Simulation summary

Q: What does GGA-PBEsol give for RbAlP in C2/m (+1.6% uniaxial strain along [010], other dimensions held)?
A: The electron effective mass is 0.43 mₑ.

Q: What does LDA give for MgHCl in P63/mmc (+2.25% biaxial strain in the (11-20) plane)?
A: The electron effective mass is 0.37 mₑ.

Task: estimate the GGA-PBEsol result for NaClF in No. 139.
Answer: electron effective mass 0.89 mₑ

Q: What does r²SCAN give for Cd2Pb3O8 in No. 12 (lattice fixed to that of Cd2Sn3O8)?
A: The electron effective mass is 0.19 mₑ.

Q: What does GLLB-SC give for H2Ca2O3 in No. 164 (uniaxially strained by +1.6% along [11-20])?
A: The electron effective mass is 0.58 mₑ.

Q: What does GGA-PBEsol give for Cd6HgS7 in R3m?
A: The electron effective mass is 0.08 mₑ.

Task: estimate the GGA-PBEsol result for LiCuGa2Se2S2 in No. 5.
Answer: electron effective mass 0.16 mₑ

Task: estimate the GGA-PBEsol result for lithium hexafluorogermanate in No. 146.
Answer: electron effective mass 0.89 mₑ